First-principles data

| Crystal | Space group | Case | expt. | Theory | Remark | Result |
|---|---|---|---|---|---|---|
| Au2TiSi | Cmcm | - | - | r2SCAN | - | average volume per atom 16.3 Å^3/atom |
| Ba5Zr2P3 | P3m1 | - | - | r2SCAN | the magnetic order is undecided | magnetic moment per atom 0.22 μB/atom |
| Hf2MnIn | P4/mmm | (102) surface plane | - | r2SCAN | - | specific surface energy 1.61 J m⁻² |
| Rb3SbTe4 | Pnma | (102) surface plane | - | r²SCAN+rVV10 | - | specific surface energy 0.30 J m⁻² |
| ZrFe4Si2 | P42/mnm | no spin | - | r2SCAN | - | heat of formation -0.17 eV atom⁻¹ |
| Cs3ScI6 | P21/c | no spin | - | r²SCAN+U+rVV10 | - | average volume per atom 48.8 Å^3/atom |
| VNi3P3 | P21/m | - | - | r²SCAN+rVV10 | the magnetic order is undecided | magnetic moment per atom 0.00 μB/atom |
| Au2RuO5 | Pnnm | - | - | r2SCAN | - | theoretical density 8.79 g cm⁻³; energy relative to competing phases 110 meV atom⁻¹; cohesion energy 3.85 eV atom⁻¹ |
| YGe3N5 | C2 | - | - | r2SCAN | - | average volume per atom 13.2 Å^3/atom |
| NaBaMnTaO6 | F-43m | - | - | HSE06 | - | maximum local magnetic moment 2.57 μ_B; J_s 0.00 T; magnetic energy difference ΔE = E_other − E_FM (lowest-energy other order) -19 meV per magnetic atom |
| Cu2PF | C2/m | - | - | r²SCAN+rVV10 | - | average volume per atom 13.0 Å^3/atom |
| La2MoN3 | C2/m | - | - | r2SCAN | - | heat of formation -1.27 eV atom⁻¹ |
| antimony pentoxide | C2/c | (110) surface plane | - | r2SCAN | - | specific surface energy 1.11 J m⁻² |
| La2Zn3P4 | Pmn21 | - | - | r²SCAN+rVV10 | - | average volume per atom 20.5 Å^3/atom |
| ZnSi2Bi2 | I41/amd | - | - | r²SCAN+rVV10 | - | calculated band gap E_g 0.00 eV |
| SrV4O9 | P4/n | - | - | HSE06 | - | mean AM spin splitting at the HSE06 level 0.030 eV |
| LuFe10Si2 | Immm | - | - | r2SCAN | - | theoretical density 7.93 g cm⁻³; energy relative to competing phases 23 meV atom⁻¹; cohesion energy 4.83 eV atom⁻¹; density of states at the Fermi level 0.56 per eV per atom |
| antimony | R-3m | - | Sb (A7, R-3m): density 6.62 g/cm³ | r²SCAN+D4 | - | theoretical density 6.23 g cm⁻³; density of states at the Fermi level 0.135 per eV per atom |
| GaAl2V3O12 | C2 | - | - | r²SCAN, at 300 K with vibrations | - | r2SCAN volume at 300 K including vibrational effects 15.75 Å^3/atom |
| Ni2IrO5 | P-1 | - | - | r²SCAN+U | - | theoretical density 7.08 g cm⁻³; energy relative to competing phases 173 meV atom⁻¹; density of states at the Fermi level 0.07 per eV per atom |
| Ba2MgTeS2 | Pnma | - | - | r2SCAN | - | theoretical density 4.37 g cm⁻³; energy relative to competing phases 56 meV atom⁻¹; cohesion energy 4.34 eV atom⁻¹ |
| VCrH4 | P4/mmm | - | - | r2SCAN | - | average volume per atom 6.4 Å^3/atom |
| Ta6IrAu | Pm-3 | (321) surface | - | r2SCAN | - | specific surface energy 2.85 J m⁻² |
| Fr5InTe4 | P-42m | - | - | r²SCAN+rVV10 | - | magnetic moment per atom 0.00 μB/atom |